Within WC, Ga5BAs6 (space group Pmm2) (remark: doubtful: it includes the strain energy of another functional's geometry) is found to have a formation enthalpy of -0.2 eV per atom.

BaIr2Ni (space group R3m) was studied in r2SCAN+rVV10, where its formation enthalpy equals -0.1 eV per atom.

Within HSE06, Nb6Cd3Ag (space group Amm2) is found to have a formation enthalpy of 0.1 eV per atom.

Within HSE06, In4AgZn3Zr4 (space group Imm2) is found to have a formation enthalpy of -0.3 eV per atom.

CsPSO2 (space group Immm) was studied in HSE06, where its formation enthalpy equals -1.7 eV per atom.

Within r²SCAN, HfO2 (space group C2/m) (remark: doubtful) is found to have a formation enthalpy of -3.7 eV per atom. Experimentally, HfO2 (phase not stated) has a formation enthalpy of -1113.5 kJ/mol, or -3.8469 eV/atom (298 K).

Within PBEsol, ThCr2Si2-type Ru2BaAs2 is found to have a formation enthalpy of -0.7 eV per atom.

RuYSi (space group P-6m2) was studied in HSE06 (remark: doubtful: it includes the strain energy of another functional's geometry), where its formation enthalpy equals -0.7 eV per atom.

Within SevenNet-0 (machine-learned potential), AlTi (space group Pmma) is found to have a formation enthalpy of -0.4 eV per atom. In experiments on AlTi (P4/mmm), the formation enthalpy is -75 kJ/mol.

Within HSE06, ordered Ba0.25Sr0.75AgSb (space group C2/m) is found to have a formation enthalpy of -0.9 eV per atom.

Within r²SCAN, W3NbTa2 (space group Cmmm) is found to have a formation enthalpy of -0.1 eV per atom.

ZnAu2Sc3 (space group P4/mmm) was studied in r²SCAN, where its formation enthalpy equals -0.7 eV per atom.

Within r²SCAN, BaSI (space group Immm) is found to have a formation enthalpy of -2.0 eV per atom.

Within PET-MAD-S 1.6 (machine-learned potential), Li2SrCaAs2 (space group P-3m1) is found to have a formation enthalpy of -1.2 eV per atom.

Within LDA, GaInO3 (space group Cmc21) (remark: doubtful: it includes the strain energy of another functional's geometry) is found to have a formation enthalpy of -2.0 eV per atom.

ordered K1.5Li0.5O (space group Ibam) was studied in HSE06, where its formation enthalpy equals -1.1 eV per atom.

ordered Mg0.5Hg0.5S (space group Pmn21) was studied in TPSS, where its formation enthalpy equals -0.8 eV per atom.

Rh2ZnB2 (space group I4/mmm) was studied in MACE-MPA-0 (machine-learned potential) (remark: doubtful: it relaxed to a cell whose proportions differ from the given one's by over 8%), where its formation enthalpy equals -0.3 eV per atom.

ordered SbP0.5As1.5Ga (space group Pmm2) was studied in PBEsol+D3(BJ), where its formation enthalpy equals 0.2 eV per atom.

Within PET-MAD-S 1.6+D3(BJ) (machine-learned potential), Cd3ZnTe4 (space group R3m) is found to have a formation enthalpy of -0.5 eV per atom.

Within LDA, ordered W0.5Mo0.5C (space group Amm2) (remark: doubtful: it includes the strain energy of another functional's geometry) is found to have a formation enthalpy of -0.3 eV per atom.

Within rVV10, ordered AlSiTe0.25S0.75 (space group Pm) is found to have a formation enthalpy of -0.6 eV per atom.

Within PET-OMat-S (machine-learned potential), half-Heusler PdZrGe (space group F-43m) is found to have a formation enthalpy of -0.8 eV per atom.

Pd5ScSb (space group P4/mmm) was studied in SevenNet-l3i5 (machine-learned potential), where its formation enthalpy equals -0.7 eV per atom.

Within HSE06, Zn3Hf (space group Pm-3m) is found to have a formation enthalpy of -0.2 eV per atom.

In2SiBi2 (space group C2/m) was studied in PET-OMat-S (machine-learned potential), where its formation enthalpy equals 0.2 eV per atom.

Within PET-OMAD-S (machine-learned potential), ordered Hf0.75Ti0.25C (space group Pmmm) is found to have a formation enthalpy of -1.0 eV per atom.

Within optB88-vdW, ordered Sr2SeBr0.5Cl1.5 (space group Cm) is found to have a formation enthalpy of -2.5 eV per atom.

Within HSE06, B2Al2NAs3 (space group C2) is found to have a formation enthalpy of -0.3 eV per atom.

PbSnSr2Si (space group Pm) was studied in RPA@r2SCAN, where its formation enthalpy equals -0.4 eV per atom.

Ni3W (space group Pm-3n) was studied in r²SCAN, where its formation enthalpy equals 0.0 eV per atom.

HfTa2Nb3C6 (space group P4mm) was studied in HSE06 (remark: doubtful: it includes the strain energy of another functional's geometry), where its formation enthalpy equals -0.8 eV per atom.